Simulation summary

crystal, symmetry, system, method, computed E_gap [eV]
LiK2BiCl6, "R3, rhombohedral", fixed LiAg2BiCl6 cell, HSE06, 4.66